DFT results

| compound | symmetry | theory | colour CIELAB (L*) | colour CIELAB (a*) | colour CIELAB (b*) | colour CIELAB (C*) |
|---|---|---|---|---|---|---|
| Ru3ZnAl4 | P4/mmm, No. 123 | r2SCAN | 76 | -2 | 9 | 9 |
| YRu4As12 | Im-3 | r2SCAN | 74 | 1 | -2 | 2 |
| Ag4Au4In | I4/mmm, No. 139 | r2SCAN | 90 | 1 | 16 | 16 |
| Sr2Pt3Zn4In | P-4m2 | r2SCAN | 83 | 0.00 | 9 | 9 |